{"formula": "ScZr₂Ru₅Si₂", "sg": "P4/mbm", "xc": "r2SCAN", "interband ε2 (3 eV)": 19, "interband ε2 (5 eV)": 14}
{"formula": "SrRuSb₂", "sg": "P4/nmm", "xc": "r2SCAN+rVV10", "interband ε2 (3 eV)": 6.4, "interband ε2 (5 eV)": 9.3}
{"formula": "NbCr₄Al", "sg": "F4̄3m", "xc": "r2SCAN", "interband ε2 (3 eV)": 20, "interband ε2 (5 eV)": 12}
{"formula": "Ba₂Ir₅B₄", "sg": "Fmmm", "xc": "r2SCAN", "interband ε2 (0.5 eV)": 26, "interband ε2 (0.75 eV)": 17, "interband ε2 (1 eV)": 17, "interband ε2 (1.25 eV)": 18, "interband ε2 (1.5 eV)": 20, "interband ε2 (2 eV)": 18}
{"formula": "PdPtGe₂", "sg": "Pmc2₁", "xc": "r2SCAN", "interband ε2 (3 eV)": 15, "interband ε2 (5 eV)": 10}
{"formula": "MgZn₂Al₂", "sg": "I4/mmm", "xc": "r2SCAN", "interband ε2 (0.5 eV)": 23, "interband ε2 (0.75 eV)": 15, "interband ε2 (1 eV)": 11, "interband ε2 (1.25 eV)": 9.9, "interband ε2 (1.5 eV)": 15, "interband ε2 (2 eV)": 58}
{"formula": "NbIrB₃", "sg": "Cmcm", "xc": "r2SCAN", "interband ε2 (0.5 eV)": 61, "interband ε2 (0.75 eV)": 41, "interband ε2 (1 eV)": 33, "interband ε2 (1.25 eV)": 33, "interband ε2 (1.5 eV)": 30, "interband ε2 (2 eV)": 21}
{"formula": "Mg4Pd5Ga", "sg": "P4/mmm", "xc": "r2SCAN", "interband ε2 (0.5 eV)": 69, "interband ε2 (0.75 eV)": 26, "interband ε2 (1 eV)": 16, "interband ε2 (1.25 eV)": 9.8, "interband ε2 (1.5 eV)": 6.7, "interband ε2 (2 eV)": 7.3}
{"formula": "ScNiSn₂", "sg": "Cmcm", "xc": "r2SCAN", "interband ε2 (0.5 eV)": 22, "interband ε2 (0.75 eV)": 24, "interband ε2 (1 eV)": 28, "interband ε2 (1.25 eV)": 29, "interband ε2 (1.5 eV)": 25, "interband ε2 (2 eV)": 21}
{"formula": "Zr₃OsCu", "sg": "Cmcm", "xc": "r2SCAN", "interband ε2 (0.5 eV)": 66, "interband ε2 (0.75 eV)": 65, "interband ε2 (1 eV)": 47, "interband ε2 (1.25 eV)": 31, "interband ε2 (1.5 eV)": 30, "interband ε2 (2 eV)": 24}
{"formula": "Nb₃Al₃C", "sg": "Fd3̄m", "xc": "r2SCAN", "interband ε2 (0.5 eV)": 43, "interband ε2 (0.75 eV)": 40, "interband ε2 (1 eV)": 40, "interband ε2 (1.25 eV)": 42, "interband ε2 (1.5 eV)": 26, "interband ε2 (2 eV)": 22}
{"formula": "SrCa₅Ag₆", "sg": "P2/m", "xc": "r2SCAN", "interband ε2 (3 eV)": 4.3, "interband ε2 (5 eV)": 2.8}
{"formula": "Sc₄SbTe₃", "sg": "I4/mmm", "xc": "r2SCAN+rVV10", "interband ε2 (3 eV)": 8.2, "interband ε2 (5 eV)": 8.2}
{"formula": "Mg₅Pt₄Ge", "sg": "P4/mmm", "xc": "r2SCAN", "interband ε2 (0.5 eV)": 91, "interband ε2 (0.75 eV)": 45, "interband ε2 (1 eV)": 32, "interband ε2 (1.25 eV)": 26, "interband ε2 (1.5 eV)": 20, "interband ε2 (2 eV)": 14}
{"formula": "TiPdAgIn", "sg": "F-43m", "xc": "r2SCAN", "interband ε2 (3 eV)": 16, "interband ε2 (5 eV)": 7.4}
{"formula": "Rb₄InGe₃Br₁₂", "sg": "Im3̄m", "xc": "r2SCAN+rVV10", "interband ε2 (3 eV)": 3.3, "interband ε2 (5 eV)": 2.2}
{"formula": "Zr₅MoRh₄", "sg": "P4/mmm", "xc": "r2SCAN", "interband ε2 (0.5 eV)": 72, "interband ε2 (0.75 eV)": 51, "interband ε2 (1 eV)": 38, "interband ε2 (1.25 eV)": 31, "interband ε2 (1.5 eV)": 24, "interband ε2 (2 eV)": 17}
{"formula": "Ba₂ScHfS₆", "sg": "Fm3̄m", "xc": "r2SCAN+rVV10", "interband ε2 (3 eV)": 4.9, "interband ε2 (5 eV)": 4.7}
{"formula": "Sc₂Ag₂In", "sg": "P4/mbm", "xc": "r2SCAN", "interband ε2 (0.5 eV)": 42, "interband ε2 (0.75 eV)": 37, "interband ε2 (1 eV)": 37, "interband ε2 (1.25 eV)": 21, "interband ε2 (1.5 eV)": 18, "interband ε2 (2 eV)": 19}
{"formula": "Pd₇ZnAs₂", "sg": "I4/mmm", "xc": "r2SCAN", "interband ε2 (3 eV)": 12, "interband ε2 (5 eV)": 5.3}
{"formula": "Au4GaSnSb2", "sg": "I4/mmm", "xc": "r2SCAN", "interband ε2 (3 eV)": 6.8, "interband ε2 (5 eV)": 3.2}
{"formula": "Mn₃P", "sg": "I4̄", "xc": "r2SCAN", "interband ε2 (0.5 eV)": 66, "interband ε2 (0.75 eV)": 43, "interband ε2 (1 eV)": 33, "interband ε2 (1.25 eV)": 30, "interband ε2 (1.5 eV)": 26, "interband ε2 (2 eV)": 20}
{"formula": "Ni₂InSi", "sg": "P6₃/mmc", "xc": "r2SCAN", "interband ε2 (3 eV)": 10, "interband ε2 (5 eV)": 11}
{"formula": "Y₄PdIn₁₂", "sg": "Im3̄m", "xc": "r2SCAN", "interband ε2 (0.5 eV)": 107, "interband ε2 (0.75 eV)": 71, "interband ε2 (1 eV)": 59, "interband ε2 (1.25 eV)": 41, "interband ε2 (1.5 eV)": 34, "interband ε2 (2 eV)": 30}